DFT results

Within r2SCAN, CuBSeS in I212121 (at 300 K) is found to have a third- to second-order force ratio F_3/F_2 in percent at classical thermal displacements of 16, a four-phonon percentage of the total scattering rate of heat-carrying phonons of 7 and a coherence contribution to lattice thermal conductivity in percent of 2.
ZnPtF6 in P-31c (absolute temperature 600 K) was studied in r2SCAN, where its third- to second-order force ratio F_3/F_2 in percent at classical thermal displacements equals 24, its four-phonon percentage of the total scattering rate of heat-carrying phonons equals 16 and its coherence contribution to lattice thermal conductivity in percent equals 19.
CaIn2SnO6 in R3 (absolute temperature 300 K) was studied in r2SCAN, where its third- to second-order force ratio F_3/F_2 in percent at classical thermal displacements equals 16, its four-phonon percentage of the total scattering rate of heat-carrying phonons equals 4 and its coherence contribution to lattice thermal conductivity in percent equals 3.
Within r2SCAN, C54-titanium disilicide (absolute temperature 600 K) is found to have a third- to second-order force ratio F_3/F_2 in percent at classical thermal displacements of 20, a four-phonon percentage of the total scattering rate of heat-carrying phonons of 24 and a coherence contribution to lattice thermal conductivity in percent of 2.